Calculated properties

Li2AgGe [F-43m] by LDA => density of states within about 0.2 eV of the Fermi level 0.256 states/eV per atom, mean Fermi velocity 9.729 10⁵ m/s
α-Zr [P6_3/mmc], 6 GPa by GGA-PBE => density of states within about 0.2 eV of the Fermi level 0.999 states/eV per atom, mean Fermi velocity 3.577 10⁵ m/s, Drude plasma energy (mean over directions) 4.508 eV, Drude plasma energy (in the basal plane) 4.274 eV, Drude plasma energy (along c) 4.944 eV, resistivity times mean free path, ρλ (mean over directions) 10.97 10⁻¹⁶ Ω m²
Be [P6_3/mmc], 2.5 GPa by r²SCAN => density of states within about 0.2 eV of the Fermi level 0.055 states/eV per atom, Drude plasma energy (mean over directions) 5.935 eV, Drude plasma energy (in the basal plane) 6.383 eV, Drude plasma energy (along c) 4.919 eV, resistivity times mean free path, ρλ (mean over directions) 19.00 10⁻¹⁶ Ω m², resistivity times mean free path, ρλ (in the basal plane) 16.80 10⁻¹⁶ Ω m²
HfTaC2 [P4/mmm] by LDA => density of states within about 0.2 eV of the Fermi level 0.267 states/eV per atom, mean Fermi velocity 7.893 10⁵ m/s
InTe-II, 3 GPa by LDA => density of states within about 0.2 eV of the Fermi level 0.411 states/eV per atom, mean Fermi velocity 11.16 10⁵ m/s
fcc Ca [Fm-3m] by PBE+D3(BJ) => density of states within about 0.2 eV of the Fermi level 1.271 states/eV per atom, mean Fermi velocity 3.575 10⁵ m/s, Drude plasma energy (mean over directions) 4.027 eV, resistivity times mean free path, ρλ (mean over directions) 11.98 10⁻¹⁶ Ω m²
AlB2-type YB2, 8 GPa by r²SCAN => density of states within about 0.2 eV of the Fermi level 0.281 states/eV per atom, mean Fermi velocity 6.574 10⁵ m/s
HfMoCP [P3m1] by PW91 => density of states within about 0.2 eV of the Fermi level 0.457 states/eV per atom, mean Fermi velocity 3.115 10⁵ m/s